DFT results

RPBE//r2SCAN+rVV10 gives the etch step *OH + *OH → *O + H2O(g) (H2O forming from OH and a neighbouring OH; once the site has reacted with 2 HF) on clean bixbyite-type In2O3(111) (1.78 nm² surface cell) (remark: not checked against measurements; the initial surface may have a lower form) an activation energy of 1.38 eV.
ωB97M-V//ωB97X-D3(BJ) gives the gas-phase dissociative ionization e⁻ + NbF5(NHMe2) → NbF4(NHMe2) + F⁺ + 2 e⁻ (remark: not checked against measurements) a thermochemical threshold Eth(0 K) of 22.80 eV.
dielectric-dependent range-separated hybrid r2SCAN predicts that Nb substituting for Mo next to F substituting for S in free-standing single-layer 2H-MoS2 (remark: such values missed their lab check) has an acceptor ionization energy (−/0) of 2.36 eV, an E_CBM - E(−/0) of 0.40 eV and an ε(0/-1) − E_vac of -4.30 eV.
r2SCAN+rVV10 gives the etch step XeF2(g) → 2 F (each on 1 Ta) + Xe (near the surface, with no covalent bond to it) (XeF2 breaking its Xe-F bond) on bare cubic TaN(100), distorted (1.54 nm² surface cell) (remark: not checked against measurements; no saddle was found; the ideal slab's distortion is peculiar to this cell) an activation barrier relative to the initial state of 0.00 eV.